First-principles data

DFT (r2SCAN) predicts that SnSi5C6 (No. 156) has a direction-averaged hole mass m_h (harmonic mean) of 0.603 m_0. r2SCAN+rVV10 predicts that ordered Mg0.5Cd0.5PbO2 (No. 107) (+1.6% equibiaxial strain in (001)) has a direction-averaged hole mass m_h (harmonic mean) of 1.019 m_0, a total energy per atom referenced to zero strain of 4.221 meV/atom and an average in-plane normal stress (+ tensile, − compressive) of 2.384 GPa. GLLB-SC gives B3 AlAs (+1% equibiaxial strain in (001)) a direction-averaged hole mass m_h (harmonic mean) of 0.273 m_0. DFT (PBE) gives wurtzite H4NF (remark: doubtful) a direction-averaged hole mass m_h (harmonic mean) of 7.455 m_0. BLYP gives BaSnZr2O6 (Amm2) (remark: doubtful) a direction-averaged hole mass m_h (harmonic mean) of 1.964 m_0. revPBE gives a 2D sheet of GeS (remark: doubtful) a direction-averaged hole mass m_h (harmonic mean) of 0.798 m_0. optB88-vdW predicts that HfPtS4 (No. 10) (ε = +3% along [100], all other strain components zero) has a direction-averaged hole mass m_h (harmonic mean) of 0.633 m_0. DFT (r2SCAN) predicts that beta-NaS (+1% equibiaxial strain in (0001)) (remark: doubtful) has a direction-averaged hole mass m_h (harmonic mean) of 1.036 m_0. DFT (PBEsol) gives Cd4Te3S (Cm) a direction-averaged hole mass m_h (harmonic mean) of 0.140 m_0. DFT (PBE) gives ordered Hf0.75Zr0.25O2 (No. 25) (using the Hf3TiO8 cell parameters) a direction-averaged hole mass m_h (harmonic mean) of 1.221 m_0. DFT (PBE) predicts that CdB2ZrO6 (R-3) (+2% biaxial strain in the (0001) plane, other dimensions held) has a direction-averaged hole mass m_h (harmonic mean) of 1.294 m_0, a total energy per atom referenced to zero strain of 8.923 meV/atom and an average in-plane normal stress (+ tensile, − compressive) of 6.457 GPa. DFT (PBE) gives K6Cl5Br (No. 65) (remark: doubtful) a direction-averaged hole mass m_h (harmonic mean) of 1.201 m_0. DFT-LDA predicts that ordered Cd0.2Zn0.8Te (No. 119) (+0.5% [001] uniaxial strain) has a direction-averaged hole mass m_h (harmonic mean) of 0.172 m_0, a total energy per atom referenced to zero strain of 0.078 meV/atom and a uniaxial stress (tension positive) of 0.210 GPa. DFT (PBEsol) predicts that BeSc2P2Se (No. 187) has a direction-averaged hole mass m_h (harmonic mean) of 0.311 m_0. DFT (r2SCAN) gives BiPb2TaO6 (Pmm2) (remark: doubtful) a direction-averaged hole mass m_h (harmonic mean) of 1.526 m_0. DFT-LDA gives MgGaAlSe4 (No. 82) (at 1 GPa) a direction-averaged hole mass m_h (harmonic mean) of 0.384 m_0.